HSE06-D3(BJ)//r2SCAN+rVV10 gives the reaction BH* → B* + H* (decomposition of an adsorbed fragment; the group's H moves to a surface Ge atom that is three or more bonds from its site) bridging neighbouring atoms of two dimers in one row (Ge and Ge) on otherwise clean Si(001)-2×1, with its top layer of Ge (2.36 nm² cell) (remark: r2SCAN+rVV10 missed its lab check on barriers; a lower path may exist; a spin crossing wasn't calculated; a state with two lone dangling bonds may have a lower, spin-polarized form; the reference surface relaxed to a lower form; the surface rearranged as it relaxed) an activation energy barrier (Ea) of 2.82 eV. DFT (PBEsol) predicts that the band of the bend of OH bonded to three In (the lower in wavenumber of 2 such; 3 modes per cell) at the reacting site after the step O-H* + HfCl4 → O-HfCl3* + HCl on hydroxylated bixbyite In2O3(111) surface with 3.4 bridging OH/nm² (lateral cell size 1.8 nm²) (remark: such values missed their lab check in r2SCAN+rVV10; the product may have lower forms) has a harmonic freq. (intensity-weighted avg.) of 772 cm⁻¹. DFT (r2SCAN) gives B in an interstitial site of the (103) symmetric tilt grain boundary about [010] in C11b MoSi2 (0.99 nm² per solute atom) (remark: not checked against measurements) a Rice-Wang change in work of separation per solute atom, solute at its most stable site on either fracture surface (negative if embrittling) of -1.68 eV, a ΔW_sep (solute at its lowest-energy fracture-surface site) of -0.27 J/m² and a surface segregation energy from an interstitial site in bulk MoSi2, solute at its most stable site on either fracture surface (negative if bound) of -2.58 eV. RPBE//r2SCAN+rVV10 predicts that the reaction Cl(g) + H* → HCl(g) (abstraction by a radical) at a surface Si atom at a step's edge on H-terminated Si(001)-(2×1) with nonrebonded SB steps (4.73 nm² slab cell) (remark: r2SCAN+rVV10 missed its lab check on barriers; a barrierless path may exist; an electron probably moves on adsorption; other bonds change too; the surface has already gained unpaired spins) has a ΔE‡ (from the adsorbed state) of 0.92 eV. r2SCAN+rVV10 + SOC predicts that substrate-free 1L 2H-WS2 with one I adatom (remark: such values missed their lab check) has a (+1/0) defect level above the top of the valence band of -0.35 eV, a (+1/0) defect level below the bottom of the conduction band of 2.06 eV, an ε(+1/0) vs. vacuum of -6.08 eV, a (0/-1) defect level above the top of the valence band of 1.21 eV, a (0/-1) defect level below the bottom of the conduction band of 0.50 eV and an ε(0/-1) vs. vacuum of -4.51 eV. rev-vdW-DF2//r2SCAN+rVV10 gives the etch step (*Si)GeF3 + HF(g) + H2O(g) → *SiH + GeF4(g) + H2O(g) (HF breaking the last Ge-Si back bond, with H2O as the proton's relay) on Si(111) with one H bonded to every outermost Si atom (lateral cell area of 1.15 nm²) (remark: not checked against measurements) an E_ads of both molecules together before reaction (negative if bound) of -0.90 eV, an E_rxn, isolated reactants to isolated products of 0.46 eV, an energy of reaction from the isolated reactants to the adsorbed products, without desorption of -0.15 eV and an energy change on desorption of both gaseous products of 0.61 eV. transition-state theory on HSE06-D3(BJ)//r2SCAN+rVV10 predicts that the reaction Ru(tmm)(CO)3 → Ru(tmm)(CO)2* + CO (Ru(tmm)(CO)3 = tricarbonyl(trimethylenemethane)ruthenium) at a full inhibitor layer of acetic acid (bound by AcOH + OH* → C2H3O2* + H2O; 5.7 per nm²) on OH-terminated wz-CoO(0001), 5.7 bridge-bonded OH per nm², a model for cobalt's native oxide (1.40 nm² surface unit cell, gas-phase pressure of 10 Pa) (remark: not checked against measurements; from a constrained structure, not a true saddle; the final products' energy is unknown; with estimated vibrations) has a log10 of the net rate per site in s⁻¹ at 150 °C, ignoring competing reactions of -73.4, a log10 of the net rate per site in s⁻¹ at 250 °C, ignoring competing reactions of -59.5 and a log10 of the net rate per site in s⁻¹ at 350 °C, ignoring competing reactions of -50.0. hybrid DFT (HSE06) gives missing O atom near the interface of amorphous HfO2 with amorphous Al2O3 (4-coordinated site (all Hf) in amorphous HfO2, 5.2 Å away from interface 2) (remark: one site in one model) a net spin moment, q = +1 of 1 μ_B, a minimum hafnium–hafnium separation across the vacancy in the +1 charge state of 3.36 angstrom and a max. Hirshfeld spin per atom (Hf, q = +1) of 0.25 μ_B. DFT-LDA predicts that polar orthorhombic (Pca21) HfO2 with Ca on 6.25% of the cation sites and compensating vacancies on 3.12% of the O sites ((001) film at -2% biaxial strain, one quasi-random Hf30Ca2O62 cell) (remark: not checked against measurements) has a mean static dielectric constant at fixed strain of 20.0, a low-frequency dielectric constant along the growth direction at constant strain of 21.7, an average high-frequency dielectric constant ε∞ of 5.04, an εa at fixed strain (static, long axis) of 17.8, a κ along b (static, fixed strain) of 20.4 and a polar-axis (c) static dielectric constant, strain-clamped of 21.7. PBEsol ΔSCF on HSE06 geometries predicts that a Si atom (bonded to 4 O at 1.61 to 1.65 Å; 4.7 Å from the defect's centre; 4.1 Å into the amorphous SiO2 from the interface) at a Si dangling bond (backed by three O) (charge 0; spin moment 1 μB; 3.5 Å into the amorphous SiO2 from the interface) in a stack of SiO2 on Si(110) (model 2) (remark: atoms' shifts narrowly missed their lab check; one small model of the interface; the mean of any spin-split line; the frozen core made Si's shifts 12% too large in test molecules) has a Si 2p chemical shift relative to the same atom in the absence of the defect of 0.00 eV. r2SCAN+rVV10 gives a bilayer of WSSe (S-W-Se from the bottom) on MoSSe (Se-Mo-S from the bottom) in AbA AbA stacking (sites labeled bottom to top, uppercase for anions and lowercase for cations, strained to the same lattice parameter) (remark: not checked against measurements) an energy relative to AbA BcB stacking of 72.61 meV per unit cell, a vdW gap d_vdW (atomic plane to atomic plane) of 3.713 angstrom and an electrostatic potential jump from the vacuum below to the vacuum above of -8.8 mV. ωB97X-D3(BJ) predicts that the encounter complex for gas-phase conversion of AlCl3 and Si2H6 into AlHCl2 and SiH3SiH2Cl by ligand exchange (spin-zero state) has a r_Si–Cl (bond formed during the reaction) of 3.44 angstrom and a Mayer bond order (MBO) of the Si–Cl bond created during the reaction of 0.03.